First-principles data

We ran GFN1-xTB (tight binding) on WMo3S6Se2 in Pmm2 (remark: doubtful: it relaxed to a cell whose proportions differ from the given one's by over 8%) and found that its effective mass of electrons is 0.78 mₑ.